Computed values

[r2SCAN+rVV10] a-Si2N2O with 1.7 NH2/nm², 3.4 OH/nm² and 3.4 NH/nm², surface Si atom (bonded to O and N, and to 2 O of the adsorbate; 1.6 Å below the adsorbate-free surface's top heavy atom) beside reacted RuO4 (turned into H2NO4Ru (with NH2 from the slab, on Si)), surface coverage 0.85 nm⁻² (remark: one small patch, and a learned potential made the glass; the surface is metastable, as it has a lower form; other products may be lower): r(Si-O) = 1.61 Å, r(Si-N) = 1.72 Å, distance from Si to the nearest O atom of the adsorbate = 1.65 Å, maximum bond length r_max(Si–O_ads) = 1.66 Å
[r2SCAN+rVV10] silicon (100) surface (2×1) whose dimers each carry one hydrogen atom and one OH group, with all the groups on the same side of the row, surface Si atom (bonded to O and 2 Si, and to Br of the adsorbate; 1.5 Å below the adsorbate-free surface's top heavy atom) beside reacted Br2 (split into 2 × Br (on Si)), surface coverage 0.85 nm⁻² (remark: the surface is metastable, as it has a lower form; other products may be lower): r(Si-O) = 1.65 Å, minimum Si–Si bond length = 2.33 Å, longest Si–Si bond length = 2.35 Å, Si–Br bond length to the adsorbate = 2.25 Å